DFT results

* vasilite (Pd16S7): r2SCAN logarithmic mean energy of the phonons that couple in r2SCAN 12.2 meV, London penetration depth without defects in r2SCAN 130 nm, coherence length without defects in r2SCAN 106 nm, spread of the superconducting gap over the Fermi surface in r2SCAN 27 %, product of λ and the phonons' mean square energy in r2SCAN 174 meV²
* InSbTe [P-3m1]: r2SCAN logarithmic mean energy of the phonons that couple in r2SCAN 7.7 meV, London penetration depth without defects in r2SCAN 53 nm, coherence length without defects in r2SCAN 134 nm, spread of the superconducting gap over the Fermi surface in r2SCAN 20 %, product of λ and the phonons' mean square energy in r2SCAN 74 meV²